Calculated properties

m-Hf0.5Zr0.5O2 (-111) slab in vacuum (P21/c, 6 cation layers), Hf and Zr in alternate planes, bare, doped with 1 Ge for Hf per 44 Å² cell, dopants in the outermost cation layer by r2SCAN on r2SCAN+rVV10 geometries (remark: not checked against measurements) => solution energy (taking up rutile GeO2 and giving off monoclinic HfO2) 0.532 eV per Ge, change on doping in the vacuum-level step (face near the dopants minus far face) -0.20 eV
a free-standing (-111) film of 6 cation layers cut from monoclinic (P21/c) ZrO2, bare, doped with 1 Ge for Zr per 44 Å² cell, dopants in the second cation layer by one-shot HSE06 on r2SCAN+rVV10 orbitals and geometries (remark: not checked against measurements) => solution energy (taking up rutile GeO2 and giving off monoclinic ZrO2) 1.078 eV per Ge